orthorhombic Mn3CoIr2Ge6 (space group Cmmm) by MACE-MPA-0 (machine-learned potential) (remark: doubtful: the cell and its end members may not have kept one structure) -> formation energy referenced to the P6/mmm phases of MnCoGe2 and MnIrGe2 -22.05 meV per atom